{"formula": "a-Si3N4 slab terminated by NH2 (4.3 nm⁻²) and NH (4.3 nm⁻²)", "case": "MoCl5 adsorbed on a full inhibitor layer of phenol (bound by phenol → C6H5O* + H*; 1.7 per nm²), 1.16 nm² cell", "xc": "optB88-vdW//r2SCAN+rVV10", "remark": "not checked against measurements; one patch of a glass that a learned potential made; the slab has a lower form", "E_ads of the molecule (negative = bound) [eV]": -1.70}
{"formula": "a-HfO2 slab with 6.7 surface OH per nm²", "case": "trichloro(cyclopentadienyl)hafnium adsorbed on a full inhibitor layer of acetylacetone (enol) (bound by Hacac + OH* → C5H7O2* + H2O; 3.3 per nm²), 1.19 nm² cell, gas at 10 Pa", "xc": "transition-state theory on optB88-vdW//r2SCAN+rVV10", "remark": "not checked against measurements; one patch of a glass that a learned potential made; with estimated vibrations", "log10 of the equilibrium fractional coverage of the molecular (non-dissociated) precursor state at 250 °C, ignoring its reactions": -7.3}
{"formula": "bare ruthenium(0001)", "case": "reaction Hf(NMe2)4 → C8H23HfN4* + H* (by C-H scission; Hf(NMe2)4 = tetrakis(dimethylamido)hafnium) at a full inhibitor layer of butyltrihydroxysilane (bound by Si(nBu)(OH)3 → SiC4H11O3* + ½ H2; 5.1 per nm²), 1.57 nm² cell, gas at 10 Pa", "xc": "transition-state theory on r2SCAN+rVV10", "remark": "not checked against measurements; from a constrained structure, not a true saddle; with estimated vibrations", "log10(ν / s⁻¹) of the reaction out of the adsorbed state at 250 °C": 8.6, "log10 of the first-order rate constant for reaction of the adsorbed species, in s⁻¹, at 250 °C": -51.3}
{"formula": "native oxide of molybdenum, modeled as amorphous MoO3 with 4.1 OH per nm²", "case": "reaction Ru(EtCp)2 → C14H17Ru* + H* (by C-H scission; Ru(EtCp)2 = bis(ethylcyclopentadienyl)ruthenium) at a full inhibitor layer of butanethiol (bound by BuSH + OH* → C4H9S* + H2O; 4.1 per nm²), 1.46 nm² cell", "xc": "optB88-vdW//r2SCAN+rVV10", "remark": "not checked against measurements; a higher saddle may lie on the way; a surface atom is drawn up, over an unknown barrier; from a constrained structure, not a true saddle; its electronic state is in doubt; one patch of a glass that a learned potential made", "TS energy relative to separated reactants [eV]": 1.34, "activation energy from the adsorbed state [eV]": 2.55, "ΔE‡ shift of the TS level by the inhibitor (inhibited − uninhibited, best site on each) [eV]": 1.47}
{"formula": "wurtzite CoO(0001) with 5.7 bridging OH per nm² (a model of cobalt's native oxide)", "case": "(cyclopentadienyl)tris(dimethylamido)hafnium adsorbed, 1.40 nm² cell", "xc": "rev-vdW-DF2//r2SCAN+rVV10", "remark": "not checked against measurements; includes a rearrangement of the surface; this method nearly closes the oxide's gap", "E_ads of the molecule (negative = bound) [eV]": -1.30}
{"formula": "clean TiN (100) facet", "case": "Mo(CO)6 adsorbed on a full inhibitor layer of isopropanol (bound by iPrOH → C3H7O* + ½ H2; 5.0 per nm²), 1.78 nm² cell", "xc": "optB88-vdW//r2SCAN+rVV10", "remark": "not checked against measurements; its electronic state is in doubt", "E_ads of the molecule (negative = bound) [eV]": -0.53}
{"formula": "methylated amorphous SiO2 (a model of SiOCH), with 2.8 Si-CH3 and 1.4 OH per nm²", "case": "reaction O-H* + Ru(acac)2(CO)2 → O-Ru(acac)(CO)2* + Hacac (Ru(acac)2(CO)2 = bis(acetylacetonato)dicarbonylruthenium) at a full inhibitor layer of (dimethylamino)trimethylsilane (bound by SiMe3(NMe2) + H* → SiC3H9* + C2H7N; 0.7 per nm²), 1.45 nm² cell", "xc": "ωB97M-V//r2SCAN+rVV10", "remark": "not checked against measurements; from a constrained structure, not a true saddle; one patch of a glass that a learned potential made; the slab may have a lower form; the top may be a constrained point on the way into the layer", "TS energy relative to separated reactants [eV]": 0.60, "ΔE‡ shift of the TS level by the inhibitor (inhibited − uninhibited, best site on each) [eV]": 0.41}
{"formula": "a-Ta2O5 slab with 4.7 surface OH per nm²", "case": "reaction O-H* + MoCp2H2 → O-MoH(C5H5)2* + H2 (MoCp2H2 = bis(cyclopentadienyl)dihydridomolybdenum), 1.27 nm² cell", "xc": "rev-vdW-DF2//r2SCAN+rVV10", "remark": "r2SCAN+rVV10 missed its lab check on barriers; a lower path may exist; a structure isn't fully relaxed; one patch of a glass that a learned potential made; the slab has a lower form", "activation energy from the adsorbed state [eV]": 1.30, "TS energy relative to separated reactants [eV]": 0.18}
{"formula": "disordered RuO2 layer on Ru(0001), with 3.8 OH per nm² (a model of ruthenium's native oxide)", "case": "reaction Hf(NMe2)4 → C8H23HfN4* + H* (by C-H scission; Hf(NMe2)4 = tetrakis(dimethylamido)hafnium) at a full inhibitor layer of butanethiol (bound by BuSH + OH* → C4H9S* + H2O; 3.8 per nm²), 1.57 nm² cell, gas at 10 Pa", "xc": "transition-state theory on rev-vdW-DF2//r2SCAN+rVV10", "remark": "not checked against measurements; an unconfirmed saddle; its electronic state is in doubt; one patch of a glass that a learned potential made; with estimated vibrations", "log10 of the first-order rate constant for reaction of the adsorbed species, in s⁻¹, at 250 °C": -2.4}
{"formula": "clean NiAl (110) facet", "case": "methoxo(methyl)bis(methylcyclopentadienyl)hafnium adsorbed, 0.92 nm² cell", "xc": "RPBE//r2SCAN+rVV10", "remark": "not checked against measurements", "E_ads of the molecule (negative = bound) [eV]": 0.59}
{"formula": "bare tungsten(110)", "case": "reaction C4H9S* + NH3 → BuSH + NH2* at a full inhibitor layer of butanethiol (bound by BuSH → C4H9S* + ½ H2; 6.1 per nm²), 1.48 nm² cell, gas at 10 Pa", "xc": "transition-state theory on r2SCAN+rVV10", "remark": "this method missed its lab check on layers' densities and losses; includes a rearrangement of the surface", "Arrhenius activation energy of the surface reaction starting from the adsorbed state at 250 °C [eV]": 1.18, "log10(ν / s⁻¹) of the reaction out of the adsorbed state at 250 °C": 13.1, "log10 of the first-order rate constant for reaction of the adsorbed species, in s⁻¹, at 250 °C": 1.7}
{"formula": "Si(100)-(2×1), with one NH2 and one H on each dimer, and every NH2 on the same side of the row", "case": "reaction MoCl5 → MoCl5* (in which the surface's Si-Si bond parts), 1.18 nm² cell, gas at 10 Pa", "xc": "transition-state theory on HSE06-D3(BJ)//r2SCAN+rVV10", "remark": "r2SCAN+rVV10 missed its lab check on sticking probabilities; includes a rearrangement of the surface; its electronic state is in doubt; other bonds change too; the adsorbed molecule has a nearly broken bond; the product can fall back, so it assumes a further step that takes 1 s; with estimated vibrations", "common logarithm of the net per-site reaction rate in s⁻¹ at 150 °C, competition from other reactions ignored": -11.9, "common logarithm of the net per-site reaction rate in s⁻¹ at 250 °C, competition from other reactions ignored": -8.1, "common logarithm of the net per-site reaction rate in s⁻¹ at 350 °C, competition from other reactions ignored": -7.0, "common logarithm of the net per-site reaction rate in s⁻¹ at 450 °C, competition from other reactions ignored": -6.2}
{"formula": "bare cubic TaN(100), distorted", "case": "reaction Hf(OiPr)4 → C12H27HfO4* + H* (by C-H scission, with the H going to the surface's N; Hf(OiPr)4 = tetraisopropoxohafnium), 1.54 nm² cell", "xc": "rev-vdW-DF2//r2SCAN+rVV10", "remark": "not checked against measurements; a structure isn't fully relaxed; its electronic state is in doubt; the ideal slab's distortion is peculiar to this cell", "reaction energy before product desorption, relative to the separated reactants [eV]": -3.23}
{"formula": "clean Cu(111) versus hydroxylated monoclinic ZrO2(-111) with bridging OH at 4.5 per nm²", "case": "initial uptake of dichlorobis(cyclopentadienyl)hafnium with no inhibitor, precursor at 10 Pa", "xc": "transition-state theory on optB88-vdW//r2SCAN+rVV10 (no better than guessing on published processes)", "remark": "r2SCAN+rVV10 missed its lab check on sticking probabilities; first steps on ideal surfaces, not a film's selectivity; the limits are for a further step that takes 1 s or no time; this approach missed its lab check on selectivity; uptake on Cu(111) may be too high; uptake on ZrO2 may be too high", "lower limit of log10 r_uptake(Cu(111)) − log10 r_uptake(ZrO2) at 350 °C": -9.5, "upper estimate of log10 of the uptake rate on Cu(111) relative to ZrO2 at 250 °C": -2.5, "upper estimate of log10 of the uptake rate on Cu(111) relative to ZrO2 at 350 °C": -2.6}
{"formula": "bare molybdenum(110)", "case": "reaction MoF6 → MoF4* + F* + F* at a full inhibitor layer of acetylacetone (enol) (bound by Hacac → C5H7O2* + ½ H2; 3.3 per nm²), 1.54 nm² cell, gas at 10 Pa", "xc": "transition-state theory on optB88-vdW//r2SCAN+rVV10", "remark": "not checked against measurements; each molecule is taken to wait as the bound ion; the inhibitors move aside, over an unknown barrier; with estimated vibrations", "decadic logarithm of the reverse reaction rate constant, k in s⁻¹, at 400 °C": 10.5}
{"formula": "bare Cu(111)", "case": "reaction Hf(OiPr)4 → C12H27HfO4* + H* (by C-H scission; Hf(OiPr)4 = tetraisopropoxohafnium) at a full inhibitor layer of acetic acid (bound by AcOH → C2H3O2* + ½ H2; 6.7 per nm²), 1.48 nm² cell, gas at 10 Pa", "xc": "transition-state theory on optB88-vdW//r2SCAN+rVV10", "remark": "not checked against measurements; the inhibitors move aside, over an unknown barrier; with estimated vibrations", "Arrhenius activation energy of the surface reaction starting from the adsorbed state at 250 °C [eV]": 2.74, "log10 of the first-order rate constant for reaction of the adsorbed species, in s⁻¹, at 250 °C": -13.9, "log10 γ (γ = reaction probability per collision) at 250 °C": -24.6}
{"formula": "Si0.5Ge0.5(100)-2×1 surface with one hydrogen atom bonded to each end of every dimer", "case": "GeCl4 adsorbed, 1.22 nm² cell", "xc": "r2SCAN+rVV10", "remark": "not checked against measurements; one random arrangement of the alloy", "E_ads of the molecule (negative = bound) [eV]": -0.35}
{"formula": "clean (001) surface of C54-TiSi2", "case": "reaction [C2H3O2]* + Hf(NMe2)4 → NMe2* + [C2H3O2]Hf(NMe2)3* (Hf(NMe2)4 = tetrakis(dimethylamido)hafnium) at a full inhibitor layer of acetic acid (bound by AcOH → C2H3O2* + H*; 3.2 per nm²), less one molecule per cell,, 1.57 nm² cell, gas at 10 Pa", "xc": "transition-state theory on optB88-vdW//r2SCAN+rVV10", "remark": "not checked against measurements; an unconfirmed saddle; the slab has a lower form; with estimated vibrations", "log10 of the first-order rate constant for reaction of the adsorbed species, in s⁻¹, at 250 °C": -4.4}
{"formula": "bare platinum(111)", "case": "reaction Ru(EtCp)(NC4H4) → Ru(EtCp)* + NC4H4* (Ru(EtCp)(NC4H4) = (ethylcyclopentadienyl)(pyrrolyl)ruthenium), 1.07 nm² cell, gas at 10 Pa", "xc": "transition-state theory on rev-vdW-DF2//r2SCAN+rVV10", "remark": "this method missed its lab check on sticking probabilities; a lower, reacted state exists; its electronic state is in doubt; with estimated vibrations", "log10 of the first-order rate constant for reaction of the adsorbed species, in s⁻¹, at 250 °C": 7.5}
{"formula": "bare cobalt(0001)", "case": "reaction C2H3O2* + H2O → AcOH + OH* at a full inhibitor layer of acetic acid (bound by AcOH → C2H3O2* + ½ H2; 6.8 per nm²), 1.47 nm² cell", "xc": "optB88-vdW//r2SCAN+rVV10", "remark": "r2SCAN+rVV10 missed its lab check on layers' densities and losses; from a constrained structure, not a true saddle", "activation energy from the adsorbed state [eV]": 0.55, "TS energy relative to separated reactants [eV]": -0.04}
{"formula": "amorphous WO3 with 4.1 OH per nm² (a model of tungsten's native oxide), carrying the product of O-H* + RuCp2 → O-Ru(C5H5)* + CpH", "case": "reaction Ru(C5H5)* + H2 → RuH(C5H5)* + H* (with that H on an atom that held the fragment), 1.46 nm² cell, gas at 10 Pa", "xc": "transition-state theory on r2SCAN+rVV10", "remark": "not checked against measurements; one patch of a glass that a learned potential made; the path was followed in a higher electronic state; the precursor's own reaction is doubtful", "log10(ν / s⁻¹) of the reaction out of the adsorbed state at 250 °C": 9.8, "log10 of the first-order rate constant for reaction of the adsorbed species, in s⁻¹, at 250 °C": -0.9}
{"formula": "amorphous Al2O3 surface with 7.2 F atoms per nm²", "case": "reaction F* + MoCl5 → Cl* + MoFCl4, 1.11 nm² cell", "xc": "optB88-vdW//r2SCAN+rVV10", "remark": "not checked against measurements; one patch of a glass that a learned potential made; other bonds change too; the slab has a lower form", "reaction energy before product desorption, relative to the separated reactants [eV]": -1.46, "ΔE_rxn (separated reactants → separated products) [eV]": 1.21, "E_des of the gaseous product [eV]": 2.66}
{"formula": "hydroxylated monoclinic ZrO2(-111), with 4.5 bridging OH per nm², carrying the product of O-H* + Ru(EtCp)(NC4H4) → O-Ru(EtCp)* + pyrrole", "case": "H2 adsorbed, 1.33 nm² cell", "xc": "r2SCAN+rVV10", "remark": "not checked against measurements; the precursor's own reaction is doubtful", "E_ads of the molecule (negative = bound) [eV]": -0.20}